formula  symmetry  system  theory  remark  E_vac − E_VBM [eV]
(112̄0)-oriented MgZnSSe surface  P3m1, trigonal  t_film = 6.1 Å  PBE  -  6.02
Sb₄S₃Se₃  Pmc2₁, orthorhombic  sheet, 2 monolayers  rev-vdW-DF2  doubtful  5.45
Cu2NI  C2  (100) surface, 4.7 Å film  PBE+D4  -  5.46
LaNbO4  I41/a  (001) surface, 8.8 Å film  LDA  -  7.22